{"compound": "LiZn2Al", "space_group": "P-3m1", "method": "r²SCAN", "formation enthalpy [eV per atom]": -0.06}
{"compound": "rhombohedral CaYS2", "space_group": "No. 166", "method": "r2SCAN+rVV10", "cell volume per atom [Å³ per atom]": 21.6}
{"compound": "orthorhombic CsZnAs", "space_group": "No. 64", "method": "r2SCAN+rVV10", "decomposition energy (negative if stable) [meV/atom]": 6}
{"compound": "Hf4Al3", "space_group": "P6/mmm", "method": "r²SCAN", "total magnetic moment per atom [μ_B/atom]": 0.00}